DFT results

Ta₆AlSi in Pm-3; DFT (PBEsol); density of electronic states g(E) within roughly 0.2 eV on either side of the Fermi level 1.231 states/eV per atom
In₂AlBAs₄ in Amm2, +0.75% biaxial strain in the (001) plane; DFT (PBEsol); lowest optical phonon frequency at Γ (imaginary shown as negative) 42.79 1/cm
Ru₅Ga in Cmmm; DFT (PBEsol); density of electronic states g(E) within roughly 0.2 eV on either side of the Fermi level 1.218 states/eV per atom; modulus of rigidity (Hill average) 105.5 GPa; polycrystalline Young's modulus (Hill) 280.9 GPa; Poisson's ratio νH in the Hill approximation 0.332; longitudinal sound speed in the polycrystalline material 5.978 km s⁻¹; transverse wave speed cT in a polycrystalline solid 2.999 km s⁻¹
Sr₄SeTe₃ in Cmmm; DFT (r2SCAN); mean atomic volume 36.0 Å^3/atom
Sc₂CuAgSe₄ in Cm; vdW-DF; excess enthalpy over a mechanical mixture of C2/m ScCuSe₂ and C2/m ScAgSe₂ 14.06 meV per atom
TiZrSnS₆ in Cm, -0.8% biaxial strain in the (001) plane; MACE-MPA-0+D3(BJ) (machine-learned potential); lowest optical phonon frequency at Γ (imaginary shown as negative) 49.89 1/cm
MgLa₂SiO₆ in R-3; SevenNet-l3i5 (machine-learned potential); lowest optical phonon frequency at Γ (imaginary shown as negative) 29.62 1/cm
delafossite CuAlO₂ in R-3m, +3% biaxial strain in the (10-10) plane, other dimensions held; HISS; calculated direct band gap 4.704 eV
BiAlPAs in P-4m2; DFT (PBEsol) (remark: without LO-TO splitting); maximum zone-center phonon frequency (no LO-TO splitting) 376 1/cm
marcasite IrN₂; SCAN+rVV10; density of electronic states g(E) within roughly 0.2 eV on either side of the Fermi level 0.353 states/eV per atom
Sr2AuAl in R3m; AM05; mean atomic volume 34.7 Å^3/atom
HfZr5C3N3 in P3m1; r2SCAN-L; calculated VBM–CBM gap 0.00 eV